At the the RPA on the spins' coupling (on r²SCAN+U's orbitals) level, AgMn₂InTe₄ (I-42m) shows a RPA ferromagnetic stabilization energy of -27 meV per magnetic atom and a RPA cation–anion–cation exchange constant of -6.8 meV. According to the RPA on the spins' coupling (on r²SCAN+U's orbitals), MnC₆O₂N₁₀H₈ (Aea2) has a RPA ferromagnetic stabilization energy of -2 meV per magnetic atom. At the the RPA on the spins' coupling (on r²SCAN+U's orbitals) level, LTO La₂CuO₄ shows a RPA ferromagnetic stabilization energy of -196 meV per magnetic atom and a RPA cation–anion–cation exchange constant of -49.1 meV. According to the RPA on the spins' coupling (on r²SCAN+U's orbitals), SrCa₃Cr₄O₈ (Pmm2) has a RPA ferromagnetic stabilization energy of -245 meV per magnetic atom. At the the RPA on the spins' coupling (on r²SCAN+U's orbitals) level, CuMn(CO3)2 (P-1) shows a RPA ferromagnetic stabilization energy of -13 meV per magnetic atom. According to the RPA on the spins' coupling (on r²SCAN+U's orbitals), Fe₃ScO₆ (C2/c) has a RPA ferromagnetic stabilization energy of -229 meV per magnetic atom. According to the RPA on the spins' coupling (on r²SCAN+U's orbitals), SrSnTc2O6 (R3) has a RPA ferromagnetic stabilization energy of -313 meV per magnetic atom and a RPA cation–anion–cation exchange constant of -52.2 meV. According to the RPA on the spins' coupling (on r²SCAN+U's orbitals), Cs₇Co₇O₁₆ (P-43m) has a RPA ferromagnetic stabilization energy of -344 meV per magnetic atom and a RPA cation–anion–cation exchange constant of -100.4 meV. According to the RPA on the spins' coupling (on r²SCAN+U's orbitals), KFeO₂ (Pna2₁) has a RPA ferromagnetic stabilization energy of -318 meV per magnetic atom and a RPA cation–anion–cation exchange constant of -79.6 meV. According to the RPA on the spins' coupling (on r²SCAN+U's orbitals), AlCr₇O₁₂ (P3) has a RPA ferromagnetic stabilization energy of -102 meV per magnetic atom. According to the RPA on the spins' coupling (on r²SCAN+U's orbitals), Mn5As2Te2 (P-4m2) has a RPA ferromagnetic stabilization energy of -344 meV per magnetic atom. At the the RPA on the spins' coupling (on r²SCAN+U's orbitals) level, Fe₂Sc₂OF₁₀ (Fmmm) shows a RPA ferromagnetic stabilization energy of -246 meV per magnetic atom.